DFT results

According to DFT-HSE06, a Mn dopant on a Si site in 3C-silicon carbide (3C polytype, charge 0, spin 3/2, about Cs symmetry, nucleus: Si with 4 C at 1.87 to 1.89 Å, 3.12 Å from the atom with the most spin, mean of 2 alike) (remark: the isotropic part lacks core polarization) has a ²⁹Si HFC A$_{xx}$ (principal value of smallest magnitude) of -13.4 MHz, an intermediate-magnitude principal value of the ²⁹Si hyperfine tensor of -14.0 MHz and a largest-magnitude principal component of A(²⁹Si) of -16.8 MHz. At the DFT-HSE06 level, Hg on Si's site in α-quartz SiO2 (P3221) (charge -1, spin 1/2, about C2 symmetry, nucleus: Si with 4 O at 1.60 to 1.62 Å, 6.23 Å from the atom with the most spin, mean of 2 alike) (remark: the isotropic part lacks core polarization) shows a ²⁹Si HFC A$_{xx}$ (principal value of smallest magnitude) of -1.33 MHz, an intermediate-magnitude principal value of the ²⁹Si hyperfine tensor of -1.37 MHz and a largest-magnitude principal component of A(²⁹Si) of -2.21 MHz. According to DFT-HSE06, Cl in an interstitial position in diamond cubic silicon (charge 0, spin 1/2, about C2 symmetry, nucleus: Si with 4 Si at 2.36 Å, 5.04 Å from the atom with the most spin, mean of 2 alike) (remark: the cell is far too small for this state; sensitive to the k-mesh; rough, as it's sensitive to the k-mesh; the isotropic part lacks core polarization) has a ²⁹Si HFC A$_{xx}$ (principal value of smallest magnitude) of -13.8 MHz, an intermediate-magnitude principal value of the ²⁹Si hyperfine tensor of -13.9 MHz and a largest-magnitude principal component of A(²⁹Si) of -14.5 MHz. At the DFT-HSE06 level, Al on Si's site next to P on Si's site in ZrSiO4 (I41/amd) (charge +1, spin 1/2, about Cs symmetry, nucleus: Si with 4 O at 1.63 Å, 3.32 Å from the atom with the most spin) (remark: the isotropic part lacks core polarization) shows a ²⁹Si HFC A$_{xx}$ (principal value of smallest magnitude) of 0.79 MHz, an intermediate-magnitude principal value of the ²⁹Si hyperfine tensor of 1.66 MHz and a largest-magnitude principal component of A(²⁹Si) of 1.86 MHz.